First-principles data

AM05 run on rhombohedral VTi5ZrN7 (R3m) (remark: doubtful: it includes the strain energy of another functional's geometry) finished: formation energy per atom = -1.71 eV per atom
PBEsol run on cubic MgMnRh2 (Fm-3m) (remark: not the ground state) finished: elastic stiffness constant C12 = 138.8 GPa, elastic stiffness constant C44 = 106.1 GPa, maximum local spin moment = 3.274 Bohr magnetons, νH = 0.321, longitudinal wave velocity of the polycrystalline aggregate = 5.339 km/s, shear sound speed (polycrystalline) = 2.739 km/s